- isolated Ca⁰–Tl⁰ atom pair, different orbitals for different spins, lowest state found: scalar-relativistic r²SCAN net number of unpaired spins (1.3 Å apart) 1, net number of unpaired spins (1.4 Å apart) 3, net number of unpaired spins (1.5 Å apart) 3, net number of unpaired spins (1.6 Å apart) 3, net number of unpaired spins (1.8 Å apart) 3, net number of unpaired spins (2 Å apart) 3
- LaPt (Cmcm), crystal structure from r2SCAN, cell edges a, c, b in order of increasing length: HSE06 + Boltzmann transport with a constant mean free path (remark: the same calculation in r2SCAN missed its lab check) ordinary weak-field Hall coefficient at 295 K (negative if electron-like) (field along a) -1.20 ×10⁻¹⁰ m³/C, ordinary weak-field Hall coefficient at 295 K (negative if electron-like) (field along b) -0.273 ×10⁻¹⁰ m³/C, ordinary weak-field Hall coefficient at 295 K (negative if electron-like) (field along c) -0.233 ×10⁻¹⁰ m³/C, ordinary weak-field Hall coefficient at 295 K (negative if electron-like) (averaged over directions) -0.569 ×10⁻¹⁰ m³/C
- clean TiN(100), reaction [C2H3O2]* + MoCp2H2 → H* + [C2H3O2]MoH(C5H5)2* (MoCp2H2 = bis(cyclopentadienyl)dihydridomolybdenum) at a full inhibitor layer of acetic acid (bound by AcOH → C2H3O2* + ½ H2; 5.6 per nm²), lateral cell area: 1.78 nm²: r²SCAN+rVV10 (remark: not checked against measurements; a higher saddle may lie on the way; an unconfirmed saddle) transition-state energy (relative to the separated reactants) 2.71 eV, activation barrier (from the adsorbed state) 3.26 eV
- In-Ga-Zn oxide (amorphous, 1:3:2 metal atomic ratio), O atom (bonded to 2 In and 1 Ga at 1.80 to 2.08 Å), non-defective cell, melt-quench realization 5: HSE06 on r²SCAN geometries (remark: such values missed their lab check; a learned potential made the glass) quadrupole coupling C_Q of ¹⁷O 5.66 MHz
- clean W(110) surface, tetrakis(ethylmethylamido)hafnium adsorbed on a full inhibitor layer of ethanol (bound by EtOH → C2H5O* + ½ H2; 6.7 per nm²), 10 Pa gas pressure, 1.48 nm² cell: transition-state theory on rev-vdW-DF2//r²SCAN+rVV10 (remark: not checked against measurements; with estimated vibrations) log10 of the equilibrium fractional coverage by the intact molecule, ignoring reactions (250 °C) -11.2
- borophosphosilicate glass with three B and two P to 14 Si (modelled as Si28B6P4O75), reaction P=O + NH3 → P(NH2)-OH of one molecule with one P=O bond, at one 1.45 Å bond picked for a low transition state, with the attacked P bonded to O at 1.45, O at 1.56, O at 1.57 and O at 1.58 Å, and the double bond's O to P at 1.45 Å, the 2nd of 2 such: r²SCAN+rVV10 (remark: barely checked against measurements; the glass is a bond-switching model; probably about 0.2 eV too low, to judge by coupled cluster on molecules) transition-state energy (relative to the free gas and the empty glass) 0.97 eV, activation barrier (from the molecule's lowest state beside the bond) 1.43 eV
- GaH(NH3) + H channel of gas-phase GaH2(NH3) dissociation: ωB97M-V//ωB97X-D3(BJ) (remark: not checked against measurements) bond dissociation energy at 0 K 1.91 eV
- +2 charged peroxide defect (self-trapped holes) in amorphous indium gallium zinc oxide (In:Ga:Zn = 1:2:1), charge +2, as a peroxide ion, with O bonded to Ga at 2.06 Å, In at 2.15 Å, Zn at 2.30 Å, and O bonded to Ga at 1.89 Å, In at 2.32 Å: r2SCAN (remark: a learned potential made the glass) O-O bond length 1.475 Å, highest harmonic wavenumber of the defect's atoms, with the host held 874 cm-1, mean Bader charge of that O -0.70 e
- freestanding (100)-oriented tetragonal ZrO2 (P42/nmc) thin film with a thickness of 8 cation layers, Miller indices referred to a 3.6 × 3.6 × 5.2 Å cell, NH substituted for O, 1 per 37 Å² surface cell on each side: HSE06 on r²SCAN+rVV10 geometries (remark: not checked against measurements) energy of the crystal that it was cut from relative to the bulk monoclinic (P21/c) phase 95.3 meV per cation
- loss of one F atom from adsorbed AlF2 to the Rh(211) surface, leaving AlF* and F*: RPBE//rev-vdW-DF2 activation barrier from the adsorbed reactant 0.71 eV
- Si(001)-2×1 with all other surface sites capped by H, band of the Ge-H stretch of GeH bonded to Ge and two Si (one mode per cell) at the reacting site after the step NH3(g) → NH2* + H* (at the two atoms of one dimer (bare Ge and bare Ge)), lateral cell size 2.4 nm²: PBEsol (remark: not checked against measurements; the product may have lower forms) infrared intensity (per cell, field normal to the surface) 18 km/mol
- the gas-phase reaction [TiF4]2 → 2 TiF4: a collision-limit estimate on PBE0-D3(BJ) (remark: not checked against measurements; at the collision or kT/h limit) log10 of an upper bound on the high-pressure rate constant in s⁻¹ (200 °C) 13.0, log10 of an upper bound on the high-pressure rate constant in s⁻¹ (300 °C) 13.1